compound; symmetry; system; functional; remark; result
diamond cubic silicon; Fd-3m; pair made of C on a lattice site and Cl in an interstitial position, charge +1, C1 symmetry, local vibrational mode: the highest of 3, mainly a stretch of Si-C; RPBE at r²SCAN's lattice; -; harmonic wavenumber (64-site cell, one k-point) 641 cm-1
a-SiO2 (4.1 OH/nm²); -; band of the antisymmetric C-H stretch of CH3 bonded to Si (6 modes per cell) at the reacting site after the step O-H* + SiMe3(OEt) → O-SiMe3* + EtOH, 1.5 nm² cell; r²SCAN+rVV10; "such values missed their lab check in r2SCAN+rVV10; one small patch, and a learned potential made the glass; the product may have lower forms"; "harmonic wavenumber (intensity-weighted mean) 3101 cm-1; anharmonic wavenumber (Morse estimate) 2974 cm-1; harmonic wavenumber with D in place of H 2293 cm-1"